* 1T-niobium(IV) selenide, uniaxial strain ε = +1.5% along [1-100]: GFN1-xTB (tight binding) (remark: without LO-TO splitting) ω_max(Γ) 271 1/cm
* orthorhombic CuSi (Immm): r²SCAN (remark: without LO-TO splitting) ω_max(Γ) 417 1/cm
* rhombohedral lead metastannate (R-3), in the CdSnO3 lattice: PET-OMAD-S (machine-learned potential) (remark: without LO-TO splitting) ω_max(Γ) 645 1/cm
* rhombohedral Ga2Al3N5 (R3m), under 6 GPa: r²SCAN (remark: without LO-TO splitting) ω_max(Γ) 879 1/cm
* rhombohedral RbCd2BO3BrCl (R3): Hartree-Fock (remark: without LO-TO splitting) ω_max(Γ) 1318 1/cm
* monoclinic Ga2AlP2N (Cm): PET-OMAD-S (machine-learned potential) (remark: without LO-TO splitting) ω_max(Γ) 653 1/cm
* trigonal In6As5N (P31m), (10-10) biaxial strain, ε = +0.5%: r²SCAN (remark: without LO-TO splitting) ω_max(Γ) 477 1/cm
* trigonal BaCdO2 (P3_121): r²SCAN (remark: without LO-TO splitting) ω_max(Γ) 551 1/cm
* Ti6HfNb2In3 (Cmmm), +1.2% biaxial strain in the (001) plane: r²SCAN (remark: without LO-TO splitting) ω_max(Γ) 244 1/cm
* layered perovskite dirubidium manganese tetrafluoride: HSE06 (remark: not the ground state; without LO-TO splitting) ω_max(Γ) 358 1/cm
* Pb2SeTe (P4/nmm): HSE06 (remark: without LO-TO splitting) ω_max(Γ) 123 1/cm
* BNbO4 (F-43m): AM05 (remark: without LO-TO splitting) ω_max(Γ) 1116 1/cm
* Pd2Cu2InSn (I4mm), +0.8% biaxial strain in the (110) plane: r²SCAN (remark: without LO-TO splitting) ω_max(Γ) 199 1/cm
* orthorhombic Ir2Pt (Immm), in the Ir2Ni lattice: SevenNet-l3i5 (machine-learned potential) (remark: without LO-TO splitting) ω_max(Γ) 207 1/cm
* rhombohedral CsKBr2 (R-3m): PET-MAD-S 1.6 (machine-learned potential) (remark: without LO-TO splitting) ω_max(Γ) 122 1/cm
* orthorhombic In3Ga2P3As2 (Imm2): r²SCAN (remark: without LO-TO splitting) ω_max(Γ) 345 1/cm
* rhombohedral Na2Li2CaP2 (R-3m), in the Na2Li2SrP2 lattice: WC (remark: without LO-TO splitting) ω_max(Γ) 406 1/cm
* tetragonal Nb5Ru (P4/mmm): HSE06 (remark: without LO-TO splitting) ω_max(Γ) 252 1/cm
* tetragonal PbVO2H (P4/mmm): r²SCAN (remark: not the ground state; without LO-TO splitting) ω_max(Γ) 1269 1/cm
* triclinic Sn3As2SeS5 (P1), (010) biaxial strain, ε = +0.5%: GGA-PBEsol (remark: without LO-TO splitting) ω_max(Γ) 345 1/cm
* monoclinic MgCd3SeTe3 (Pm), in the MgCd3STe3 lattice: r²SCAN (remark: without LO-TO splitting) ω_max(Γ) 282 1/cm
* tetragonal CaCo2Si2 (I4/mmm), (001) biaxial strain, ε = -2.4%: PET-MAD-S 1.6 (machine-learned potential) (remark: without LO-TO splitting) ω_max(Γ) 415 1/cm
* orthorhombic Cd5Se3Te2 (Imm2): GGA-PBEsol (remark: without LO-TO splitting) ω_max(Γ) 188 1/cm
* rhombohedral BaY2Si6 (R-3m): PET-OMat-S (machine-learned potential) (remark: without LO-TO splitting) ω_max(Γ) 408 1/cm